DFT results

At the DFT-PBEsol level, CdZnTe$_2$ (No. 156) shows an elastic Debye temperature of 184.7 K.
According to DFT-PBE, Al$_2$SbAs (No. 115) has an elastic Debye temperature of 325.0 K.